Computed values

Crystal  System  Functional  Remark  Core-level Co 2p3/2 binding-energy shift (relative to the substrate's own line) [eV]  Initial-state part of the Co 2p3/2 shift (relative to the substrate's own line) [eV]  Final-state (screening) part of the Co 2p3/2 shift (relative to the substrate's own line) [eV]
clean Co(0001)  surface Co atom (bonded to 9 Co, and to 2 C and Mo of the adsorbate; 0.3 Å above the adsorbate-free surface's top heavy atom) beside intact adsorbed Mo(C6H6)2, coverage 1.19 per nm²  r²SCAN ΔSCF on r²SCAN+rVV10 geometries  its lab check passed, but had no case like this; partly dissociated, with a bond stretched by over 18%; about the mean of a spin-split line  -0.09  -0.08  -0.01